Simulation summary

orthorhombic ordered PbSe0.125S0.625Te0.25 [No. 42] by vdW-DF-cx (remark: doubtful: it includes the strain energy of another functional's geometry) -> energy of mixing from Pb4Se3Te and Pb4S3Te in the Fmmm structure 14.68 meV/atom
orthorhombic ordered PbSe0.375S0.375Te0.25 [No. 22] by vdW-DF-cx (remark: doubtful: it includes the strain energy of another functional's geometry) -> energy of mixing from Pb4Se3Te and Pb4S3Te in the Fmmm structure 14.02 meV/atom
orthorhombic ordered PbSe0.625S0.125Te0.25 [No. 22] by GGA-PBEsol (remark: doubtful: the cell's symmetry or starting geometry may have kept it from a lower structure) -> energy of mixing from Pb4Se3Te and Pb4S3Te in the Fmmm structure 3.455 meV/atom